First-principles data

formula, symmetry, method, volume [Å³ per atom]
Ni(ClO3)2, "P21, no. 4", r2SCAN+U, 13.6
Pb2ZnO3, "Cmc21, no. 36", DFT-HSE06, 19.3